Calculated properties

Cs$_{2}$SmYS$_{4}$ in P2/m | HSE06 (remark: 4f levels left out) | computed minimum vertical gap between the valence and conduction bands: 3.01 eV
Ca$_{2}$MgAsP in Cmc2$_{1}$ | GW (G₀W₀@r2SCAN) | computed minimum vertical gap between the valence and conduction bands: 2.77 eV | QP weight at the VBM: 0.76 | QP weight at the CBM: 0.78 | computed band gap in the presence of spin-orbit coupling: 2.56 eV | computed min. direct gap (incl. SOC): 2.72 eV
Ba$_{8}$Bi$_{4}$O$_{17}$ in I4mm | HSE06 | computed minimum vertical gap between the valence and conduction bands: 2.29 eV | computed band gap in the presence of spin-orbit coupling: 1.61 eV | computed min. direct gap (incl. SOC): 2.27 eV
TlCr3V2S8 in Cm | HSE06 | computed minimum vertical gap between the valence and conduction bands: 1.79 eV | computed band gap in the presence of spin-orbit coupling: 1.65 eV
CaGa$_{2}$O(BO$_{3}$)$_{2}$ in R32 | HSE06 | computed minimum vertical gap between the valence and conduction bands: 5.80 eV | computed band gap in the presence of spin-orbit coupling: 5.76 eV
Na$_{5}$Nb$_{2}$F$_{13}$ in C2/m | r2SCAN | computed minimum vertical gap between the valence and conduction bands: 0.63 eV
Na4AcO4 in C2/m | HSE06 | computed minimum vertical gap between the valence and conduction bands: 0.78 eV
C$_{14}$H$_{40}$N$_{12}$O$_{12}$Pt$_{2}$ in P$\bar{1}$ | r2SCAN+rVV10 | computed minimum vertical gap between the valence and conduction bands: 3.67 eV | computed band gap in the presence of spin-orbit coupling: 3.44 eV